compound  space group  case  method  net spin within the atom's Voronoi cell [electrons]
diamond cubic Si  Fd-3m  Mg on Si's site, charge +1, spin 3/2, about Td symmetry, nucleus: Si with 4 Si at 2.35 to 2.36 Å, 7.73 Å from the atom with the most spin, mean of 12 alike  DD-PBE0 on HSE06 geometries  0.016